Simulation summary

| crystal | case | method | remark | result |
|---|---|---|---|---|
| gaseous MoClBr3 | name: tribromochloromolybdenum | binary-encounter-Bethe (BEB) theory on G0W0 levels//ωB97X-D3(BJ) | not checked against measurements | electron collisional ionisation rate coefficient in a Maxwellian plasma with kT_e = 2 eV 6.5e-16 m³/s; electron collisional ionisation rate coefficient in a Maxwellian plasma with kT_e = 3 eV 5.4e-15 m³/s; electron collisional ionisation rate coefficient in a Maxwellian plasma with kT_e = 5 eV 3.4e-14 m³/s; electron collisional ionisation rate coefficient in a Maxwellian plasma with kT_e = 10 eV 1.7e-13 m³/s |
| gaseous Si(NiPr2) | name: (diisopropylamido)silicon | binary-encounter-Bethe (BEB) theory on G0W0 levels//ωB97X-D3(BJ) | not checked against measurements | electron collisional ionisation rate coefficient in a Maxwellian plasma with kT_e = 2 eV 1.5e-15 m³/s; electron collisional ionisation rate coefficient in a Maxwellian plasma with kT_e = 3 eV 8e-15 m³/s; electron collisional ionisation rate coefficient in a Maxwellian plasma with kT_e = 5 eV 4e-14 m³/s; electron collisional ionisation rate coefficient in a Maxwellian plasma with kT_e = 10 eV 1.8e-13 m³/s |
| gaseous SnCl4(OMe2) | name: tetrachloro(dimethyl ether)tin | binary-encounter-Bethe (BEB) theory on G0W0 levels//ωB97X-D3(BJ) | not checked against measurements | electron collisional ionisation rate coefficient in a Maxwellian plasma with kT_e = 2 eV 4e-16 m³/s; electron collisional ionisation rate coefficient in a Maxwellian plasma with kT_e = 3 eV 4.1e-15 m³/s; electron collisional ionisation rate coefficient in a Maxwellian plasma with kT_e = 5 eV 3e-14 m³/s; electron collisional ionisation rate coefficient in a Maxwellian plasma with kT_e = 10 eV 1.7e-13 m³/s |
| gaseous Ni(CO)2(OH2) | name: aquadicarbonylnickel | binary-encounter-Bethe (BEB) theory on Hartree-Fock orbitals with an ωB97M-V threshold | not checked against measurements; its ionization threshold is unsure | electron collisional ionisation rate coefficient in a Maxwellian plasma with kT_e = 2 eV 3.9e-16 m³/s; electron collisional ionisation rate coefficient in a Maxwellian plasma with kT_e = 3 eV 2.2e-15 m³/s |
| gaseous IrOBr3 | name: tribromooxoiridium | binary-encounter-Bethe (BEB) theory on G0W0 levels//ωB97X-D3(BJ) | not checked against measurements | electron collisional ionisation rate coefficient in a Maxwellian plasma with kT_e = 2 eV 5.9e-16 m³/s; electron collisional ionisation rate coefficient in a Maxwellian plasma with kT_e = 3 eV 4.8e-15 m³/s; electron collisional ionisation rate coefficient in a Maxwellian plasma with kT_e = 5 eV 3e-14 m³/s; electron collisional ionisation rate coefficient in a Maxwellian plasma with kT_e = 10 eV 1.5e-13 m³/s |
| gaseous SnBr2I | name: dibromoiodotin | binary-encounter-Bethe (BEB) theory on G0W0 levels//ωB97X-D3(BJ) | not checked against measurements | electron collisional ionisation rate coefficient in a Maxwellian plasma with kT_e = 2 eV 8.1e-16 m³/s; electron collisional ionisation rate coefficient in a Maxwellian plasma with kT_e = 3 eV 6.2e-15 m³/s; electron collisional ionisation rate coefficient in a Maxwellian plasma with kT_e = 5 eV 3.6e-14 m³/s; electron collisional ionisation rate coefficient in a Maxwellian plasma with kT_e = 10 eV 1.6e-13 m³/s |
| gaseous MgCp(OSiMe3) | name: (cyclopentadienyl)(trimethylsiloxo)magnesium | binary-encounter-Bethe (BEB) theory on G0W0 levels//ωB97X-D3(BJ) | not checked against measurements | electron collisional ionisation rate coefficient in a Maxwellian plasma with kT_e = 2 eV 8.8e-16 m³/s; electron collisional ionisation rate coefficient in a Maxwellian plasma with kT_e = 3 eV 6.7e-15 m³/s; electron collisional ionisation rate coefficient in a Maxwellian plasma with kT_e = 5 eV 4.2e-14 m³/s; electron collisional ionisation rate coefficient in a Maxwellian plasma with kT_e = 10 eV 2.1e-13 m³/s |
| gaseous MoOCl | name: chlorooxomolybdenum | binary-encounter-Bethe (BEB) theory on G0W0 levels//ωB97X-D3(BJ) | not checked against measurements | electron collisional ionisation rate coefficient in a Maxwellian plasma with kT_e = 2 eV 3.3e-16 m³/s; electron collisional ionisation rate coefficient in a Maxwellian plasma with kT_e = 3 eV 2.5e-15 m³/s; electron collisional ionisation rate coefficient in a Maxwellian plasma with kT_e = 5 eV 1.5e-14 m³/s; electron collisional ionisation rate coefficient in a Maxwellian plasma with kT_e = 10 eV 7.4e-14 m³/s |
| gaseous SiMe2(NHMe) | name: dimethyl(methylamido)silicon | binary-encounter-Bethe (BEB) theory on G0W0 levels//ωB97X-D3(BJ) | not checked against measurements | electron collisional ionisation rate coefficient in a Maxwellian plasma with kT_e = 2 eV 8.4e-16 m³/s; electron collisional ionisation rate coefficient in a Maxwellian plasma with kT_e = 3 eV 4.8e-15 m³/s; electron collisional ionisation rate coefficient in a Maxwellian plasma with kT_e = 5 eV 2.6e-14 m³/s; electron collisional ionisation rate coefficient in a Maxwellian plasma with kT_e = 10 eV 1.2e-13 m³/s |
| gaseous V(SH) | name: (sulfanyl)vanadium | binary-encounter-Bethe (BEB) theory on G0W0 levels//ωB97X-D3(BJ) | not checked against measurements | electron collisional ionisation rate coefficient in a Maxwellian plasma with kT_e = 2 eV 1e-15 m³/s; electron collisional ionisation rate coefficient in a Maxwellian plasma with kT_e = 3 eV 5.5e-15 m³/s; electron collisional ionisation rate coefficient in a Maxwellian plasma with kT_e = 5 eV 2.5e-14 m³/s; electron collisional ionisation rate coefficient in a Maxwellian plasma with kT_e = 10 eV 9.5e-14 m³/s |
| gaseous Sb(OH) | name: hydroxoantimony | binary-encounter-Bethe (BEB) theory on G0W0 levels//ωB97X-D3(BJ) | not checked against measurements | electron collisional ionisation rate coefficient in a Maxwellian plasma with kT_e = 2 eV 5.4e-16 m³/s; electron collisional ionisation rate coefficient in a Maxwellian plasma with kT_e = 3 eV 3.1e-15 m³/s; electron collisional ionisation rate coefficient in a Maxwellian plasma with kT_e = 5 eV 1.5e-14 m³/s; electron collisional ionisation rate coefficient in a Maxwellian plasma with kT_e = 10 eV 6.1e-14 m³/s |
| gaseous Ca(O2CH)2 | name: bis(formato)calcium | binary-encounter-Bethe (BEB) theory on G0W0 levels//ωB97X-D3(BJ) | not checked against measurements | electron collisional ionisation rate coefficient in a Maxwellian plasma with kT_e = 2 eV 1.7e-16 m³/s; electron collisional ionisation rate coefficient in a Maxwellian plasma with kT_e = 3 eV 1.7e-15 m³/s; electron collisional ionisation rate coefficient in a Maxwellian plasma with kT_e = 5 eV 1.3e-14 m³/s; electron collisional ionisation rate coefficient in a Maxwellian plasma with kT_e = 10 eV 7.5e-14 m³/s |